[PBEsol] tetragonal SrCo₂PAs (I4mm): formation energy from the elements = -0.78 eV atom⁻¹
[MACE-MPA-0 (machine-learned potential)] hexagonal La₂AgSi₃ (P-6m2) (remark: without LO-TO splitting): highest-frequency Γ mode without LO–TO splitting = 279 cm^-1
[r2SCAN+SOC] orthorhombic ordered Hf₀.₅Zr₀.₃₇₅Ti₀.₁₂₅ (Pmn2₁), Na incorporated on the Zr sublattice (Na_Zr) (site 1 of 2), site fraction 1/12 (remark: doubtful: it includes the strain energy of another functional's geometry): substitution energy E_sub = 2.04 eV
[r2SCAN+rVV10] orthorhombic AsOF (Pna2₁), Sn incorporated on the As sublattice (Sn_As), site fraction 1/8: theoretical largest spacing between adjacent energy levels near the Fermi level = 2.704 eV, theoretical E_gap (HOMO-LUMO) = 1.123 eV
[PBEsol] Mg2Pt5As2 (P4/mmm): N(E) within ~0.4 eV of E_F = 0.340 states/eV per atom, highest Gamma-point phonon wavenumber of the calculated cell = 315.4 cm^-1
[PBEsol+DMFT] FePt4Zn (P4/mmm), (110) surface, 7.7 Å film: largest persistent d-electron local moment in the paramagnet = 2.985 μ_B, maximum short-time (τ = 0) d-shell moment = 3.120 μ_B
[PET-OMat-S (machine-learned potential)] ordered HfS₁.₅Te₀.₅, neutral Te on the S site (Te_S) (site 3 of 3) in a sheet, 36-atom cell, chemical potentials of the pure elements: defect formation energy = 1.16 eV
[PBEsol] Tl2MnSnCl6 (R-3), (11-20) surface, 11.1 Å film (remark: not the ground state): IP = 5.27 eV
[r2SCAN] CuFeSb, (100)-cut slab, approximately 8 Å thick: magnetization M = 0.90 μB per atom
[N12] tetragonal LaSb₂ (lanthanum diantimonide) (P4/nmm), (1 0 0)-oriented surface, 9.0 Å thin film: electron work function = 2.70 eV
[PET-OMat-S (machine-learned potential)] Mo2PtPd6 (C2/m): bulk modulus B = 195 GPa
[r2SCAN+rVV10] Ti3CoS6 (R-3), neutral S vacancy, 30-atom cell: N(E) within ~0.4 eV of E_F = 0.575 states/eV per atom
[HSE12s] tetragonal ordered Ta₀.₂₅Nb₀.₇₅Ru(1 1 0) (P4/mmm), 6.4 Å thin film: N(E) within ~0.2 eV of E_F = 0.526 states/eV per atom
[r2SCAN] tetragonal YRhPt₂ (P4/mmm), neutral Pt vacancy (V_Pt), 32 atoms per supercell: mean radial shift ⟨Δr⟩ of the defect's first neighbours (negative if inward) = -0.028 Å, maximum atomic displacement in the host lattice = 0.114 Å
[HISS] triclinic SnGe₅S₃Te₃ (P1), Se incorporated on the Te sublattice (Se_Te) (site 3 of 3), site fraction 1/12: theoretical largest spacing between adjacent energy levels near the Fermi level = 0.768 eV, theoretical E_gap (HOMO-LUMO) = 0.768 eV
[r2SCAN+SOC] NbAuAl (I4mm): N(E) within ~0.4 eV of E_F = 0.466 states/eV per atom
[HSE06] orthorhombic AuRhGeSe₄ (Imma): formation energy from the elements = -0.39 eV atom⁻¹
[PET-OMat-S (machine-learned potential)] orthorhombic Ba₂SrGe₆ (Immm): formation energy from the elements = -0.45 eV atom⁻¹
[PBEsol] tetragonal Co₂PtNi₂Al₅ (P4mm), neutral Al on the Ni site (Al_Ni) (site 1 of 2), 40-atom cell, chemical potentials of the pure elements (remark: doubtful): defect formation energy = 2.05 eV
[PET-OMat-S (machine-learned potential)] monoclinic Ni₆Au₂Sn₉Pb₃ (Pm): transverse elastic wave velocity in the polycrystal = 1.699 km s⁻¹, Debye temperature Θ_D from the average sound velocity = 205.0 K
[r2SCAN] monoclinic MgCdHgTe₃ (Cm), Al incorporated on the Hg sublattice (Al_Hg), site fraction 1/6 (remark: doubtful): substitution energy E_sub = 0.05 eV
[TM] hexagonal BaAuO₂ (P6₃/mmc), F incorporated on the O sublattice (F_O), site fraction 1/16: N(E) within ~0.4 eV of E_F = 1.045 states/eV per atom
[PBEsol] Rb4IrO4 (C2/m): Debye temperature Θ_D from the average sound velocity = 201.9 K
[rSCAN] triclinic Pb₅SnSSe₅ (P1), neutral S on the Se site (S_Se) (site 3 of 5), 36-atom cell, chemical potentials of the pure elements (remark: doubtful: it includes the strain energy of another functional's geometry): defect formation energy = 0.04 eV
[r2SCAN] monoclinic germania(0 0 1), 7.0 Å thin film: surface energy per unit area = 1.37 J m-2
[PBEsol] tetragonal La₆AgGa (I4/mmm): formation energy from the elements = -0.20 eV atom⁻¹
[HSE12s] rhombohedral AgMnSe₂ (R3m), Mg incorporated on the Mn sublattice (Mg_Mn), site fraction 1/7 (remark: not the ground state): total magnetization of the cell = 23 μ_B, maximum local spin moment = 4.293 μ_B
[r2SCAN+D3(BJ)] monoclinic CdIn₇Se₈ (Pm), intermediate pair configuration: theoretical largest spacing between adjacent energy levels near the Fermi level = 0.450 eV, theoretical E_gap (HOMO-LUMO) = 0.000 eV
[HSE06] Ca3Al3Si2TaO14 (P321), neutral Ca vacancy, 46-atom cell, from the pure elements (remark: doubtful: it includes the strain energy of another functional's geometry): defect formation energy = 11.41 eV
[LDA] rhombohedral AgCu₂Al₄ (R-3m), Zn incorporated on the Al sublattice (Zn_Al) (next to 12 Al), site fraction 1/16: N(E) within ~0.4 eV of E_F = 0.275 states/eV per atom
[optB88-vdW] Mg2Pd2In3 (C2/m): N(E) within ~0.2 eV of E_F = 0.278 states/eV per atom
[r2SCAN] K2TeBr4I2 (I4/m): lattice parameter a = 7.627 Å, lattice parameter c = 11.55 Å